## NbSnS2Se2 (space group P-3m1)
r2SCAN+rVV10 results
volume: 22.5 Å³ per atom